Computed values

Crystal, Space group, Case, Theory, Site-projected net spin of p character (PAW sphere) [electrons]
monoclinic HfO2, P21/c, "Ca on Hf's site next to a vacancy of O, charge -1, spin 1/2, on the O site with 3 Hf at a mean 2.08 Å, about C1 symmetry, nucleus: O with 3 Hf at 2.04 to 2.18 Å, 3.73 Å from the atom with the most spin", HSE06 hybrid DFT, 0.004